DFT results

According to r2SCAN, Sb3O7 in Imma has a mean atoms-in-molecules (AIM) charge on Sb of 2.90 e and a mean atoms-in-molecules (AIM) charge on O of -1.24 e.

According to r2SCAN, Co4Ge5 in P21/m has a mean atoms-in-molecules (AIM) charge on Co of -0.14 e and a mean atoms-in-molecules (AIM) charge on Ge of 0.11 e.

At the r2SCAN level, Y6C2Se2S in C2/m shows a mean atoms-in-molecules (AIM) charge on Y of 1.59 e, a mean atoms-in-molecules (AIM) charge on C of -2.38 e, a mean atoms-in-molecules (AIM) charge on Se of -1.56 e and a mean atoms-in-molecules (AIM) charge on S of -1.66 e.

At the r²SCAN+U+rVV10 level, orthorhombic CsRb2MoCl6 in Pmmn shows a mean atoms-in-molecules (AIM) charge on Cs of 0.88 e, a mean atoms-in-molecules (AIM) charge on Rb of 0.88 e, a mean atoms-in-molecules (AIM) charge on Mo of 1.75 e and a mean atoms-in-molecules (AIM) charge on Cl of -0.73 e.

At the r2SCAN level, tetragonal NpFeRh2 in P4/mmm shows a mean atoms-in-molecules (AIM) charge on Np of 1.19 e, a mean atoms-in-molecules (AIM) charge on Fe of 0.34 e and a mean atoms-in-molecules (AIM) charge on Rh of -0.76 e.

According to r2SCAN, rhombohedral CrFe4Co10Ge5 in R-3m has a mean atoms-in-molecules (AIM) charge on Cr of 0.76 e, a mean atoms-in-molecules (AIM) charge on Fe of 0.45 e, a mean atoms-in-molecules (AIM) charge on Co of -0.19 e and a mean atoms-in-molecules (AIM) charge on Ge of -0.13 e.

At the r2SCAN level, trigonal La2NiPt3In2 in P3m1 shows a mean atoms-in-molecules (AIM) charge on La of 1.59 e, a mean atoms-in-molecules (AIM) charge on Ni of -0.37 e, a mean atoms-in-molecules (AIM) charge on Pt of -1.23 e and a mean atoms-in-molecules (AIM) charge on In of 0.43 e.

According to r2SCAN, tetragonal YPS4 in I41/acd has a mean atoms-in-molecules (AIM) charge on Y of 2.07 e, a mean atoms-in-molecules (AIM) charge on P of 1.68 e and a mean atoms-in-molecules (AIM) charge on S of -0.94 e.